RPBE//rev-vdW-DF2 predicts that the reaction Ru(C2H5)Cp(CO)2* + O* → Ru(C2H5)(CO)2* + cyclo[CH(O)CHCHCHCH]* on Ru(10-11) (remark: the saddle is only one stage's, and another may be higher; the barrier may be far too high, as the path may not begin at the reactant's lowest pose; DFT didn't follow the whole path) has an activation energy relative to the separately adsorbed reactants of 1.52 eV.

r2SCAN meta-GGA gives Os migration by the vacancy mechanism in Hf (P63/mmc) (on Hf's site, paired with a vacancy of Hf) (remark: not checked against measurements) a migration barrier within the (001) plane of 1.08 eV, an upper bound on the migration barrier for three-dimensional diffusion of 1.27 eV, a highest saddle-point energy for solute jumps, relative to the most stable solute–vacancy pair of 1.08 eV and an Eb(solute–vacancy), with Eb > 0 for attraction of 0.21 eV.